DFT results

AM05 run on Nb2Ti4Mo3 (space group P-3m1) finished: density of states within about 0.2 eV of the Fermi level = 1.475 states/eV per atom